| Formula | Symmetry | System | Theory | Remark | Result |
|---|---|---|---|---|---|
| GeSi4 | I-4m2 | - | DFT (PBEsol) | without LO-TO splitting | highest-frequency Γ mode without LO–TO splitting 493 cm^-1 |
| NbPtGa | F-43m | - | SCAN | - | formation energy -0.94 eV per atom |
| Ge₃As₄ | Fd-3m | - | rev-vdW-DF2 | - | DOS within ~0.4 eV of E_F 0.602 states/eV per atom |
| ScNiZn₄ | P-6m2 | - | DFT (PBEsol) | - | DOS within ~0.2 eV of E_F 0.508 states/eV per atom; Voigt–Reuss–Hill shear modulus 59.01 GPa; Young's modulus (Voigt–Reuss–Hill average) 151.0 GPa; C11 185.4 GPa; C12 80.63 GPa; C13 67.69 GPa |
| KCd₂AlS₄ | I-42m | - | DFT (r2SCAN) | - | D_calc 3.555 g/cm3; average nearest-neighbor distance ⟨d_NN⟩ 2.429 Å; cell parameter a 6.592 Å; c 9.012 Å; average nearest-neighbor distance at the 4-coordinate K site 3.043 Å |
| ScIn₂N₃ | Cmc2₁ | - | DFT (PBEsol) | - | conduction-band effective mass 0.21 mₑ |
| InAlSe₂Te | Cm | (001)-plane biaxial strain: -1.6% | r2SCAN+D3(BJ) | - | cell parameter a 6.810 Å; unit-cell parameter b 3.797 Å; c 9.834 Å; D_calc 5.582 g/cm3; average nearest-neighbor distance ⟨d_NN⟩ 2.592 Å; shortest bond length from Te to its first coordination sphere 2.793 Å |
| GaAl₂BN₄ | I-4 | - | PET-MAD-S 1.6 (machine-learned potential) | - | softest optical mode frequency at q = 0 (negative if unstable) 289.3 cm^-1 |
| SnPb₃C₂Ge₂ | Pmm2 | (001) plane strained biaxially by +1.6%, remaining dimensions unchanged | DFT (LDA) | - | DOS within ~0.2 eV of E_F 0.273 states/eV per atom |
| Mg3Sn3S2Se4 | P-3m1 | - | optB88-vdW | - | computed energy gap 0.00 eV |
| Si₅C₃SnGe | Cm | - | hybrid DFT (HSE06) | - | DOS within ~0.4 eV of E_F 0.179 states/eV per atom |
| Fe₂AlSi | Fm-3m | - | DFT (LDA) | - | DOS within ~0.4 eV of E_F 0.810 states/eV per atom |
| MgSc₂O₄ | Fd-3m | - | DFT (r2SCAN) | - | highest Γ-point phonon frequency of the simulation cell 628.4 cm^-1 |
| Ga2Al2N3P | P3m1 | - | PET-OMat-S (machine-learned potential) | without LO-TO splitting | highest-frequency Γ mode without LO–TO splitting 709 cm^-1 |
| InB4N5 | Imm2 | - | DFT (r2SCAN) | - | formation energy -0.66 eV per atom |
| Li2PtO2 | Immm | - | hybrid DFT (HSE06) | - | computed lowest direct bandgap 3.763 eV |